{"formula": "LaAuAs₂", "sg": "Pnma", "xc": "r2SCAN", "per-atom electron population of the occupied La(5d) states": 2.1, "per-atom electron population of the occupied La(4f) states": 0.2, "La 4f-band center vs. EF (occupied states) [eV]": -1.66, "per-atom electron population of the occupied Au(5d) states": 9.7, "Au 5d-band center vs. EF (occupied states) [eV]": -4.45, "per-atom electron population of the occupied As(4s) states": 1.6}
{"formula": "ordered Mg₂.₇₅Zn₂.₂₅Ag", "sg": "Cmmm", "xc": "r2SCAN", "per-atom electron population of the occupied Ag(4d) states": 9.9, "Ag 4d-band center vs. EF (occupied states) [eV]": -5.54, "per-atom electron population of the occupied Zn(3d) states": 10, "Zn 3d-band center vs. EF (occupied states) [eV]": -7.69}
{"formula": "Hf2Mo3B4", "sg": "Pnma", "xc": "r2SCAN", "per-atom electron population of the occupied Hf(5d) states": 2.9, "Hf 5d-band center vs. EF (occupied states) [eV]": -3.10, "per-atom electron population of the occupied Mo(4d) states": 5.1, "Mo 4d-band center vs. EF (occupied states) [eV]": -3.22, "per-atom electron population of the occupied B(2p) states": 2.5, "B 2p-band center vs. EF (occupied states) [eV]": -3.82}
{"formula": "Mg₃Ga₁₃", "sg": "Amm2", "xc": "r2SCAN", "per-atom electron population of the occupied Ga(4s) states": 1.3, "Ga 4s-band center vs. EF (occupied states) [eV]": -5.45, "per-atom electron population of the occupied Ga(4p) states": 2.0, "Ga 4p-band center vs. EF (occupied states) [eV]": -4.10}
{"formula": "V₅FeRu₆", "sg": "Cmmm", "xc": "r2SCAN", "per-atom electron population of the occupied V(3d) states": 3.8, "V 3d-band center vs. EF (occupied states) [eV]": -2.78, "per-atom electron population of the occupied Fe(3d) states": 6.4, "Fe 3d-band center vs. EF (occupied states) [eV]": -3.79, "per-atom electron population of the occupied Ru(4d) states": 7.3, "Ru 4d-band center vs. EF (occupied states) [eV]": -3.48}
{"formula": "C₁₅H₁₄BrCuN₃O₂", "sg": "P1̄", "xc": "r2SCAN+rVV10", "per-atom electron population of the occupied C(2p) states": 2.7, "occupied C 2p band center relative to the valence band maximum [eV]": -5.26, "per-atom electron population of the occupied O(2p) states": 4.7, "occupied O 2p band center relative to the valence band maximum [eV]": -3.95, "per-atom electron population of the occupied Br(4p) states": 5.6, "occupied Br 4p band center relative to the valence band maximum [eV]": -1.66}
{"formula": "Ag₂CuPt₂O₆", "sg": "C2/m", "xc": "r2SCAN+U", "per-atom electron population of the occupied Ag(4d) states": 9.7, "occupied Ag 4d band center relative to the valence band maximum [eV]": -3.07, "per-atom electron population of the occupied Cu(3d) states": 9.2, "occupied Cu 3d band center relative to the valence band maximum [eV]": -3.76, "per-atom electron population of the occupied Pt(5d) states": 7.6, "occupied Pt 5d band center relative to the valence band maximum [eV]": -3.91}
{"formula": "OsC₃O₃I₂", "sg": "C2/m", "xc": "r2SCAN+rVV10", "per-atom electron population of the occupied I(5p) states": 5.3, "occupied I 5p band center relative to the valence band maximum [eV]": -1.49}